Computed values

Calculations on Mn2Fe3Pt2Co (Pmm2) with PBEsol yield a softest optical mode frequency at q = 0 (negative if unstable) of 126.6 cm⁻¹. With vdW-DF-C09, we obtain for trigonal La2SbBr2 (P-3m1, No. 164) a calculated electronic band gap of 0.00 eV.